Simulation summary

Crystal & Space group & Functional & Largest local moment [μB] & Js [T] & Magnitude of the spin polarisation P at the Fermi energy [%] & E(lowest non-FM order) − E(FM) [meV per magnetic atom] \\
\hline
Fe3Sb2 & P-6m2, no. 187 & r2SCAN & 2.83 & 1.04 & 42 & 21 \\